Computed values

ωB97M-V//r2SCAN+rVV10 predicts that the reaction [CHO2]* + MoO2Cl2 → Cl* + [CHO2]MoO2Cl at a full inhibitor layer of HCOOH (bound by HCOOH + NH2* → CHO2* + NH3; 4.3 per nm²), less one molecule per cell, on NH2/NH-terminated amorphous Si3N4 (4.3 NH2/nm², 4.3 NH/nm²) (1.16 nm² cell) (remark: not checked against measurements; an unconfirmed saddle; its edge-sharing tetrahedra may be unusually reactive; one patch of a glass that a learned potential made; the slab has a lower form) has a transition-state energy referenced to the reactants at infinite separation of 0.58 eV and a transition-state energy relative to the adsorbed state of 1.82 eV.

PBE0-D3(BJ) on r2SCAN+rVV10 geometries gives the reaction Si-O + H2O → Si-OH + H-O of one molecule with one Si-O bond in organosilicate glass (SiCOH) with CH2 as a quarter of its bridges (modelled as Si32C16O48H32) (at one 1.63 Å bond picked as typical, with the attacked Si bonded to 4 O, and the leaving O to 2 Si at an angle of 144° to the bond) (remark: barely checked against measurements; the glass is a bond-switching model; probably about 0.2 eV too low, to judge by coupled cluster on molecules) a TS energy (relative to the isolated molecule and bare glass) of 1.56 eV and an activation energy relative to the molecule's lowest-energy state next to the bond of 1.96 eV.

r2SCAN+rVV10 gives the reaction Ru(chd)(CO)3 → Ru(chd)(CO)2* + CO (Ru(chd)(CO)3 = tricarbonyl(1,3-cyclohexadiene)ruthenium) on amorphous MoO3 surface bearing 4.1 OH groups per square nanometer, a model of the native oxide on Mo metal (1.46 nm² cell) (remark: this method missed its lab check on barriers; from a constrained structure, not a true saddle; one patch of a glass that a learned potential made) a transition-state energy referenced to the reactants at infinite separation of 0.06 eV.

ωB97M-V//r2SCAN+rVV10 predicts that the reaction O-H* + RuCp2 → O-Ru(C5H5)* + CpH (RuCp2 = bis(cyclopentadienyl)ruthenium) at a full inhibitor layer of acetic acid (bound by AcOH + OH* → C2H3O2* + H2O; 3.4 per nm²), less one molecule per cell, on amorphous SiO2 with 4.1 OH/nm² (1.45 nm² cell) (remark: not checked against measurements; one patch of a glass that a learned potential made; the slab has a lower form) has a transition-state energy referenced to the reactants at infinite separation of 1.94 eV, a transition-state energy relative to the adsorbed state of 2.63 eV, a shift of the transition-state energy by the inhibitor, inhibited less uninhibited surface, each at its best site of 1.13 eV, a ΔE, separated reactants → adsorbed products of 0.87 eV and a ΔEr for non-interacting reactants going to non-interacting products of 2.03 eV.

HSE06-D3(BJ)//r2SCAN+rVV10 predicts that the reaction Ru(tmm)(CO)3 → Ru(tmm)(CO)2* + CO (Ru(tmm)(CO)3 = tricarbonyl(trimethylenemethane)ruthenium) at a full inhibitor layer of butanethiol (bound by BuSH + OH* → C4H9S* + H2O; 5.2 per nm²) on amorphous InGaZnO4 with 6.9 OH per nm² (1.16 nm² cell) (remark: not checked against measurements; from a constrained structure, not a true saddle; one patch of a glass that a learned potential made; the slab has a lower form) has a transition-state energy referenced to the reactants at infinite separation of 5.63 eV, a transition-state energy relative to the adsorbed state of 6.16 eV and a shift of the transition-state energy by the inhibitor, inhibited less uninhibited surface, each at its best site of 4.91 eV.

optB88-vdW//r2SCAN+rVV10 predicts that the reaction [C2F3O2]* + HfCp(NMe2)3 → NMe2* + [C2F3O2]Hf(C5H5)(NMe2)2* (HfCp(NMe2)3 = (cyclopentadienyl)tris(dimethylamido)hafnium) at a full inhibitor layer of CF3COOH (bound by CF3COOH → C2O2F3* + ½ H2; 6.1 per nm²), less one molecule per cell, on bare Cu(111) slab (1.48 nm² cell) (remark: not checked against measurements; from a constrained structure, not a true saddle) has a transition-state energy referenced to the reactants at infinite separation of 0.50 eV.

rev-vdW-DF2//r2SCAN+rVV10 predicts that the reaction [C4H10N]* + MoCl5 → Cl* + [C4H10N]MoCl4* at a full inhibitor layer of butylamine (bound by BuNH2 → C4H10N* + ½ H2; 5.9 per nm²), less one molecule per cell, on bare Mo(110) slab (1.54 nm² cell) (remark: not checked against measurements; the top may be a constrained point on the way into the layer) has a transition-state energy referenced to the reactants at infinite separation of -0.95 eV.

rev-vdW-DF2//r2SCAN+rVV10 gives the reaction Mo(PhEt)2 → C16H19Mo* + H* (by C-H scission, on the surface's metal atoms; Mo(PhEt)2 = bis(ethylbenzene)molybdenum) at a full inhibitor layer of 3-hexyne (bound by hexyne → C6H9* + ½ H2; 2.8 per nm²), less one molecule per cell, on bare TiN(100) (1.78 nm² cell) (remark: not checked against measurements; a structure isn't fully relaxed; an unconfirmed saddle) a transition-state energy referenced to the reactants at infinite separation of 0.67 eV and a shift of the transition-state energy by the inhibitor, inhibited less uninhibited surface, each at its best site of 0.48 eV.

optB88-vdW//r2SCAN+rVV10 gives the reaction [C4H7O]* + Hf(OtBu)4 → OtBu* + [C4H7O]Hf(OtBu)3* (Hf(OtBu)4 = tetrakis(tert-butoxo)hafnium) at a full inhibitor layer of butanal (bound by butanal → C4H7O* + ½ H2; 3.8 per nm²), less one molecule per cell, on bare Ru(0001) slab (1.57 nm² cell) (remark: not checked against measurements) a transition-state energy referenced to the reactants at infinite separation of 1.07 eV, a transition-state energy relative to the adsorbed state of 2.64 eV and a ΔE, separated reactants → adsorbed products of -0.81 eV.

HSE06-D3(BJ)//r2SCAN+rVV10 predicts that the reaction Hf(NEtMe)4 → Hf(NEtMe)3* + NEtMe* (with further changes of bonds; Hf(NEtMe)4 = tetrakis(ethylmethylamido)hafnium) on OH-terminated wz-CoO(0001), 5.7 bridge-bonded OH per nm², a model for cobalt's native oxide (1.40 nm² cell) (remark: r2SCAN+rVV10 missed its lab check on barriers; a higher saddle may lie on the way) has a transition-state energy referenced to the reactants at infinite separation of -1.35 eV.

r2SCAN+rVV10 predicts that the reaction Mo(CO)6 → Mo(CO)5* + CO at a full inhibitor layer of 2,2,6,6-tetramethyl-3,5-heptanedione (enol) (bound by Hthd + OH* → C11H19O2* + H2O; 1.8 per nm²), less one molecule per cell, on amorphous Al2O3 with 7.2 OH per nm² (1.11 nm² cell) (remark: not checked against measurements; one patch of a glass that a learned potential made; the slab has a lower form) has a transition-state energy referenced to the reactants at infinite separation of 0.40 eV, a transition-state energy relative to the adsorbed state of 1.14 eV, a ΔE, separated reactants → adsorbed products of -0.30 eV and a ΔEr for non-interacting reactants going to non-interacting products of -0.06 eV.

ωB97M-V//r2SCAN+rVV10 gives the reaction O-H* + HfI4 → O-HfI3* + HI at a full inhibitor layer of butanethiol (bound by BuSH + OH* → C4H9S* + H2O; 3.3 per nm²), less one molecule per cell, on amorphous HfO2 with 6.7 OH/nm² (1.19 nm² cell) (remark: not checked against measurements; an unconfirmed saddle; one patch of a glass that a learned potential made) a transition-state energy referenced to the reactants at infinite separation of -1.04 eV, a transition-state energy relative to the adsorbed state of 0.84 eV and a shift of the transition-state energy by the inhibitor, inhibited less uninhibited surface, each at its best site of 1.21 eV.

r2SCAN+rVV10 gives the reaction [C2H3O2]* + MoCl5 → Cl* + [C2H3O2]MoCl4* at a full inhibitor layer of acetic acid (bound by AcOH + OH* → C2H3O2* + H2O; 4.5 per nm²) on hydroxylated monoclinic ZrO2(-111), with 4.5 bridging OH per nm² (1.33 nm² cell) (remark: not checked against measurements; an unconfirmed saddle; other bonds change too) a transition-state energy referenced to the reactants at infinite separation of -0.12 eV and a transition-state energy relative to the adsorbed state of 0.59 eV.

ωB97M-V//r2SCAN+rVV10 gives the reaction O-H* + MoO2Cl2 → O-MoO2Cl* + HCl at a full inhibitor layer of butanethiol (bound by BuSH + OH* → C4H9S* + H2O; 2.7 per nm²) on amorphous TiO2 with 4.1 OH per nm² (1.46 nm² cell) (remark: not checked against measurements; an unconfirmed saddle; one patch of a glass that a learned potential made) a transition-state energy referenced to the reactants at infinite separation of -0.57 eV, a transition-state energy relative to the adsorbed state of 0.80 eV and a shift of the transition-state energy by the inhibitor, inhibited less uninhibited surface, each at its best site of 0.21 eV.

r2SCAN+rVV10 predicts that the reaction Si-O + H2 → Si-H + H-O of one molecule with one Si-O bond in organosilica glass (SiCOH) with equimolar CH3 and Si (model composition Si22C22O33H66) (at one 1.63 Å bond picked as typical, with the attacked Si bonded to 3 O and 1 C, and the leaving O to 2 Si at an angle of 133° to the bond) (remark: barely checked against measurements; the glass is a bond-switching model; probably about 0.2 eV too low, to judge by coupled cluster on molecules) has a TS energy (relative to the isolated molecule and bare glass) of 2.65 eV and an activation energy relative to the molecule's lowest-energy state next to the bond of 2.51 eV.

PBE0-D3(BJ) on r2SCAN+rVV10 geometries predicts that the reaction Si-O + HF → Si-F + H-O of one molecule with one Si-O bond in amorphous-phase Hf2Si2O5N2 (at one 1.6 Å bond picked for a low transition state, with the attacked Si bonded to 3 O and 1 N, and the leaving O to 1 Si and 1 Hf at an angle of 137° to the bond) (remark: barely checked against measurements; a learned potential made the glass; other bonds change too; probably about 0.2 eV too low, to judge by coupled cluster on molecules; the search is unsure in glasses with a metal; the highest of 2 saddles; the attacked bond doesn't fully break) has a TS energy (relative to the isolated molecule and bare glass) of -0.34 eV.

r2SCAN+rVV10 predicts that the reaction [C4H11OSi]* + Hf(NMe2)4 → NMe2* + [C4H11OSi]Hf(NMe2)3* (Hf(NMe2)4 = tetrakis(dimethylamido)hafnium) at a full inhibitor layer of methoxytrimethylsilane (bound by SiMe3(OMe) → SiC4H11O* + ½ H2; 2.7 per nm²) on bare W(110) slab (1.48 nm² cell) (remark: not checked against measurements; an unconfirmed saddle) has a transition-state energy referenced to the reactants at infinite separation of 1.11 eV and a transition-state energy relative to the adsorbed state of 1.77 eV.

optB88-vdW//r2SCAN+rVV10 gives the reaction [C2H5O]* + Ru(EtCp)2 → EtCp* + [C2H5O]Ru(EtCp) (Ru(EtCp)2 = bis(ethylcyclopentadienyl)ruthenium) at a full inhibitor layer of ethanol (bound by EtOH → C2H5O* + ½ H2; 5.4 per nm²), less one molecule per cell, on bare Co(0001) slab (1.47 nm² cell) (remark: not checked against measurements; a lower path may exist; from a constrained structure, not a true saddle; the reference layer relaxed to a lower form) a transition-state energy referenced to the reactants at infinite separation of 3.13 eV and a transition-state energy relative to the adsorbed state of 3.90 eV.

rev-vdW-DF2 on r2SCAN+rVV10 geometries gives the reaction Si-N + H2O → Si-OH + H-N of one molecule with one Si-N bond in hydrogenated amorphous silicon carbon nitride (SiCN:H) with 21 at.% H (model composition Si46N32C26H28) (at one 1.79 Å bond picked as typical, with the attacked Si bonded to 3 N and 1 C, and the leaving N to 3 Si at angles of 116° and 120° to the bond) (remark: barely checked against measurements; the glass is a bond-switching model; this glass's gap and easiest reactions may be those of defects; probably about 0.2 eV too low, to judge by coupled cluster on molecules; the attacked bond doesn't fully break; a higher saddle may lie on the way) a TS energy (relative to the isolated molecule and bare glass) of 1.43 eV and an activation energy relative to the molecule's lowest-energy state next to the bond of 1.90 eV.

ωB97M-V//r2SCAN+rVV10 predicts that the reaction O-[C3H9Si]* + MoO2Cl2 → O-MoOCl2(O[C3H9Si])* at a full inhibitor layer of (dimethylamino)trimethylsilane (bound by SiMe3(NMe2) + H* → SiC3H9* + C2H7N; 2.7 per nm²) on model native oxide of W: a-WO3, 4.1 OH nm⁻² (1.46 nm² cell) (remark: not checked against measurements; one patch of a glass that a learned potential made) has a transition-state energy referenced to the reactants at infinite separation of 1.57 eV, a transition-state energy relative to the adsorbed state of 2.02 eV and a ΔE, separated reactants → adsorbed products of 0.03 eV.

r2SCAN+rVV10 predicts that the reaction Si-N + HF → Si-F + H-N of one molecule with one Si-N bond in amorphous SiBCN with 8% H (modelled as Si28B24N54C8H10) (at one 1.86 Å bond picked for a low transition state, with the attacked Si bonded to 3 N and 1 C, and the leaving N to 3 Si at angles of 107° and 119° to the bond) (remark: barely checked against measurements; the glass is a bond-switching model; this glass's gap and easiest reactions may be those of defects; probably about 0.2 eV too low, to judge by coupled cluster on molecules; the attacked bond doesn't fully break) has a TS energy (relative to the isolated molecule and bare glass) of -0.74 eV and an activation energy relative to the molecule's lowest-energy state next to the bond of 0.17 eV.

rev-vdW-DF2 on r2SCAN+rVV10 geometries gives the reaction Si-Si + H2O → Si-OH + H-Si of one molecule with one Si-Si bond in a-Si:H (10% H, H12Si108 cell) (at one 2.37 Å bond picked as typical, with the attacked Si bonded to 4 Si, and the leaving Si to 4 Si at angles of 90°, 96° and 116° to the bond) (remark: barely checked against measurements; a learned potential made the glass; some cells of the glass have a lower form; probably about 0.2 eV too low, to judge by coupled cluster on molecules; the highest of 2 saddles; a higher saddle may lie on the way) a TS energy (relative to the isolated molecule and bare glass) of 2.51 eV.

HSE06-D3(BJ)//r2SCAN+rVV10 predicts that the etch step Cl(g) → Cl (on its neighbour Si), with none of the surface's bonds parted (the first reaction of Cl• near the Si-Si back bond of (*Si)2SiCl2; once the site has reacted with 1 HCl) on Si(100)-(2×1) surface with every surface dimer terminated by one H per atom (1.18 nm² cell) (remark: this method missed its lab check on barriers; a barrierless path may exist; another bond may react more easily; its electronic state is in doubt; semilocal DFT tends to lower or remove radicals' barriers; the etchant has already bound at the start; the saddle may be that of another motion; without the halogen atom's spin-orbit coupling) has an energy of the TS referenced to the separated reactants of -1.07 eV.

optB88-vdW//r2SCAN+rVV10 gives the reaction HfCp2Cl2 → Hf(C5H5)Cl2* + C5H5* (with further changes of bonds; HfCp2Cl2 = dichlorobis(cyclopentadienyl)hafnium) on bare C54-TiSi2(001) (1.57 nm² cell) (remark: r2SCAN+rVV10 missed its lab check on barriers; a higher saddle may lie on the way; other bonds change too; the saddle may be that of another motion; the slab has a lower form) a transition-state energy referenced to the reactants at infinite separation of -2.39 eV and a highest energy barrier from a minimum lying on the path itself of 0.02 eV.

HSE06-D3(BJ)//r2SCAN+rVV10 gives the reaction O-ZnEt* + O3 → O-Zn(CH2CH2-OOOH)* (oxidant's insertion; following O-H* + ZnEt2 → O-ZnEt* + C2H6; the grafted Zn is bonded to one O and one OH of the surface) on hydroxylated wurtzite ZnO(0001) with 5.6×10¹⁴ cm⁻² bridging OH groups (1.08 nm² cell) (remark: not checked against measurements; a higher saddle may lie on the way; a spin crossing wasn't calculated; one determinant describes ozone poorly; the polar slab has an unscreened field) an apparent barrier referenced to separated reactants of -0.17 eV and an activation energy for the back reaction of 2.20 eV.

PBE0-D3(BJ) on r2SCAN+rVV10 geometries gives the reaction Si-N + HF → Si-F + H-N of one molecule with one Si-N bond in amorphous Si4O5N2 (at one 1.62 Å bond picked for a low transition state, with the attacked Si bonded to 3 N and 1 O, and the leaving N to 2 Si at an angle of 142° to the bond) (remark: barely checked against measurements; a learned potential made the glass; probably about 0.2 eV too low, to judge by coupled cluster on molecules; the highest of 3 saddles; the attacked bond doesn't fully break; a higher saddle may lie on the way) a TS energy (relative to the isolated molecule and bare glass) of -0.06 eV and an activation energy relative to the molecule's lowest-energy state next to the bond of 0.41 eV.

rev-vdW-DF2 on r2SCAN+rVV10 geometries gives the reaction Si-O + HF → Si-F + H-O of one molecule with one Si-O bond in a-SiOCN containing 11 at.% H (Si40O40N18C10H14 cell) (at one 1.66 Å bond picked as typical, with the attacked Si bonded to 2 O, 1 N and 1 C, and the leaving O to 2 Si at an angle of 120° to the bond) (remark: barely checked against measurements; the glass is a bond-switching model; probably about 0.2 eV too low, to judge by coupled cluster on molecules; the attacked bond doesn't fully break) a TS energy (relative to the isolated molecule and bare glass) of 1.22 eV and an activation energy relative to the molecule's lowest-energy state next to the bond of 1.65 eV.

r2SCAN on r2SCAN+rVV10 geometries gives the reaction Ti-O + H2O → Ti-OH + H-O of one molecule with one Ti-O bond in amorphous-phase SrTiO3 (mean over 3 typical bonds) (remark: barely checked against measurements; a learned potential made the glass; probably about 0.2 eV too low, to judge by coupled cluster on molecules; the search is unsure in glasses with a metal; at some sites the attacked bond doesn't fully break; at some sites a higher saddle may lie on the way) a TS energy (relative to the isolated molecule and bare glass) of 0.79 eV.